DFT results

We ran r2SCAN+U on a neutral missing Fe atom (VFe) in neodymium orthoferrite (NdFeO3) (remark: 4f moments left out) and found that its ΔM_tot per vacancy is 2 μB.

We ran r2SCAN+rVV10 on a neutral missing Zn atom (VZn) in CaZnO2 (Pnma, orthorhombic) and found that its ΔM_tot per vacancy is 1.5 μB.